Computed values

Cu3ScY2O6 (space group C2/m, monoclinic); B1WC; calculated band gap: 3.75 eV
In5N4As (space group Imm2); PBEsol; density of states within about 0.2 eV of the Fermi level: 0.100 states/eV per atom; shear modulus (Hill average): 42.13 GPa; Young's modulus (Hill average): 112.2 GPa; Poisson's ratio (Hill average): 0.331; Vickers hardness (empirical estimate): 6.362 GPa; longitudinal speed of sound in a polycrystal: 4.982 km/s
Y2Ga2Al3As7 (space group R3m); r2SCAN; volume: 25.6 Å³ per atom
Mg2TaN3 (space group C2/m); PET-MAD-S 1.6+D3(BJ) (machine-learned potential); bulk modulus: 193 GPa